{"compound": "clean W(110) surface", "system": "reaction AlCl3 → AlCl2* + Cl* at a full inhibitor layer of aniline (bound by aniline → C6H6N* + ½ H2; 2.0 per nm²), supercell area of 1.48 nm²", "method": "r2SCAN+rVV10", "reacting Al-Cl distance at the transition state [Å]": 3.07, "reacting Al-W distance at the transition state [Å]": 2.57, "reacting Cl-W distance at the transition state [Å]": 2.49}